DFT results

ordered Mg₀.₅Hg₀.₅S (R3m)
functional: DFT (r2SCAN)
remark: without LO-TO splitting
top zone-centre optical mode: 330 cm^-1

C₄H₁₄Cl₄HgN₂ (P2₁/c)
functional: r2SCAN+rVV10
remark: without LO-TO splitting
top zone-centre optical mode: 3347 cm^-1

Tl4CdV5O15Cl (P4)
functional: DFT (r2SCAN)
remark: without LO-TO splitting
top zone-centre optical mode: 1044 cm^-1

murdochite-type Mg₆MnO₈
functional: PBEsol+U
remark: without LO-TO splitting
top zone-centre optical mode: 592 cm^-1

Chinese blue (BaCuSi₄O₁₀)
functional: DFT (r2SCAN)
remark: without LO-TO splitting
top zone-centre optical mode: 1291 cm^-1

Y₂NiMnO₆ (C2/m)
functional: r2SCAN+U
remark: has imaginary modes; without LO-TO splitting
top zone-centre optical mode: 685 cm^-1

Cu₂ZnGeSe₂S₂ (Pmn2₁)
functional: DFT (r2SCAN)
remark: without LO-TO splitting
top zone-centre optical mode: 362 cm^-1

ThCl4 (I41/a)
functional: r2SCAN+rVV10
remark: without LO-TO splitting
top zone-centre optical mode: 299 cm^-1